Simulation summary

PBEsol at r²SCAN's lattice predicts that B at the Si position neighboring a C-site vacancy (BSi–VC) in 4H-carborundum (No. 186) (4H structure, charge state -1, defect point group C1) has a mean distance from B to 3 C neighbours (for the defect's B) of 1.631 Å.
HSE06 at r²SCAN's lattice predicts that B on C's site next to Be on C's site in C (Fd-3m) (charge 0, nearly C3v symmetry) has a mean distance from B to 3 C neighbours (for the defect's B) of 1.529 Å and a mean distance from Be to 2 C neighbours (for the defect's Be) of 1.597 Å.